1. Cd2MgSTe2 (P3m1), vanadium at the cadmium position (next to 3 S and 1 Te), 1 in 8: MACE-MPA-0 (machine-learned potential) substitution energy 1.2 eV
2. ordered PtSe1.4Te0.6 (P1), Sb_Te center (site 3 of 3), 1 in 6: r2SCAN+D3(BJ) substitution energy -0.1 eV
3. CuBaO2 (P3121): MACE-MPA-0 (machine-learned potential) volume 17 Å³/atom
4. Zr3TiCo4Ge4 (Cm): r2SCAN+rVV10 density of states within about 0.4 eV of the Fermi level 0.741 states/eV per atom, energy of mixing from TiCoGe and ZrCoGe in the P63mc structure 3.869 meV/atom
5. Ti6V2CN3 (Cm), P substituting for N (site 2 of 3), 11.1% P: r2SCAN density of states within about 0.4 eV of the Fermi level 0.632 states/eV per atom
6. galena (PbS) (Fm-3m), Nb substituting for Pb, 1 in 16: r2SCAN net spin moment of the cell 3.002 μB, largest spin moment on one atom 2.073 μB
7. Al5Ag3 (P2/m), neutral Al_i center, 32-atom cell: r2SCAN+SOC density of states within about 0.4 eV of the Fermi level 0.275 states/eV per atom
8. Fe5Co (P-3m1), Zn substituting for Co, 25% Zn: r2SCAN lattice constant a 2.518 Å, lattice constant c 26.24 Å, change in volume per atom 21.59 %
9. Al2GaN3 (Cc), (0 1 0) face, 9.4 Å film: SevenNet-0 (machine-learned potential) surface energy 1.9 J/m2
10. HgInAu4Ag2Mg4 (P2/m): rev-vdW-DF2 density of states within about 0.4 eV of the Fermi level 0.258 states/eV per atom
11. BiSrBaAt (R3m), (11-20) face, 5.0 Å film: rMS-RPBEl ionization energy 3.4 eV
12. AlIr2HfSr (I-4m2), neutral V_Hf center, 25-atom cell: r2SCAN mean outward shift of the defect site's first shell of neighbours 0.007 Å, largest shift of a host atom 0.132 Å
13. Ni2FeMn (R3m), (11-20) face, 3.7 Å film: r2SCAN surface energy 2.1 J/m2
14. ZnO (Pbca), (1 0 0) face, 8.2 Å film: vdW-DF2 electron affinity 4.7 eV; vs observed: ZnO (hexagonal, P63mc): electron affinity = 4.57 eV
15. ordered Sr0.5Ca0.5Ag (Pmma), neutral Sr_i center, 32-atom cell: r2SCAN density of states within about 0.4 eV of the Fermi level 0.569 states/eV per atom
16. CoLa4Cl5 (C2/m): LDA (remark: doubtful: it includes the strain energy of another functional's geometry) formation energy -1.8 eV/atom
17. Pb8PdAg (C222): PET-OMAD-S (machine-learned potential) highest zone-centre vibration of the computed cell 128.5 cm⁻¹
18. AuYMg2 (F-43m), Ca_Y center, 1 in 8: PBEsol density of states within about 0.4 eV of the Fermi level 0.533 states/eV per atom
19. YHOSe (P21/m), (0 1 0) face, 17.8 Å film: HSE06 electron affinity 2.0 eV
20. Fe4Rh5Zn (P4/mmm), (110) surface, 8.4 Å film: PET-OMat-S (machine-learned potential) surface energy 1.9 J/m2
21. ZB InP, neutral V_P center, 32-atom cell, In-rich: r2SCAN formation energy 2.4 eV
22. NaCNS (Pnma), Cl_S center, 1 in 8: r2SCAN+D3(BJ) substitution energy 1.2 eV
23. AuIrSr2C (P4/mmm), Ba_Sr center, 1 in 12: MACE-MPA-0 (machine-learned potential) substitution energy 0.3 eV
24. Hf4SiP (P4/mcc), Zr_Hf center, 1 in 16: v2-sregTM density of states within about 0.4 eV of the Fermi level 0.391 states/eV per atom